Task: estimate the RPBE-D3//r²SCAN+rVV10 result for AlMe2(OiPr) adsorbed on bare rutile TiO2(110) (coverage 0.87 per nm², reacted: split into AlC4H10O (on O and Ti) and CH3 (on Ti), 1 Al-C bond opened) (remark: not checked against measurements; depends on the slab's thickness; counts from the monomer, though the vapour can be largely dimers; other products may be lower).
Answer: reactive adsorption energy from the gas (negative if exothermic) -2.57 eV

Q: What does ωB97M-V/SMD//B3LYP-D4 give for the first intermediate in the aqueous oxidation of the Si-Ge bond of Si(OH)3-GeH3 (a cluster model of SiGe) by peracetic acid (3 further explicit waters, etchant at 1 mol/L, multistep oxidation; at this point: adduct)?
A: The Si-Ge Wiberg bond order (bond to the leaving group) is 0.80, the intrinsic atomic orbital charge on the central Si is 1.56 e and the intrinsic atomic orbital charge on the leaving Ge is 0.11 e.

Q: What does r²SCAN + Boltzmann transport give for gold (No. 225)?
A: The phonon-limited resistivity at 295 K is 2.81 μΩ cm, the phonon-limited resistivity at 373 K is 3.57 μΩ cm and the phonon-limited resistivity at 673 K is 6.48 μΩ cm.

Q: What does a collision-limit estimate on ωB97M-V//PBE0-D3(BJ) give for the gas-phase reaction LaCl → La + Cl (remark: not checked against measurements; spin-contaminated; a ground state's spin is unsure; spin-orbit coupling is treated only roughly)?
A: The log10 of an upper bound on the high-pressure rate constant in s⁻¹ (200 °C) is -41.0, the log10 of an upper bound on the high-pressure rate constant in s⁻¹ (300 °C) is -31.3 and the log10 of an upper bound on the high-pressure rate constant in s⁻¹ (400 °C) is -24.5.